Computed values

crystal; symmetry; method; formation energy [eV/atom]
monoclinic nickel aluminum germanide Ni2Al5Ge; P2_1/m; r²SCAN; -0.34